{"formula": "Sc4MoWN8", "sg": "F222", "xc": "optB88-vdW", "remark": "doubtful: it includes the strain energy of another functional's geometry", "alloy formation enthalpy from the Fddd parent compounds Sc2WN4 and Sc2MoN4 [meV per atom]": 0.149}